Computed values

Formula; Case; Theory; Remark; Result
β-trisilicon tetranitride; Sb_{N}, global-minimum configuration found for each charge state; DD-r²SCAN; "its two charges lie on unlike sites or axes; not checked against measurements"; "transition level above valence band (+2/0) 2.44 eV; pressure coefficient of the transition level's height above the valence band (+2/0) -14 meV/GPa; pressure coefficient of the transition level's depth below the conduction band (+2/0) 28 meV/GPa"
gaseous BCl(NMe2)2⁺; doublet, cation of: chlorobis(dimethylamino)borane; ωB97X-D3(BJ); -; "lowest Hirshfeld spin population on one dimethylamido ligand 0.03; highest Hirshfeld spin population on one dimethylamido ligand 0.90"